An Al–Cu defect pair (Al_Hf–Cu_i) in m-hafnia (charge 0, atom: Cu with 5 O at 1.99 to 2.21 Å, 1 Al at 2.42 Å and 2 Hf at 2.80 to 2.82 Å, part of the defect) was studied in PBEsol ΔSCF on r²SCAN geometries (remark: such values missed their lab check, which had only other elements), where its core-level Cu 2p binding-energy shift (relative to Cu on Hf's site at charge -3) equals 2.06 eV.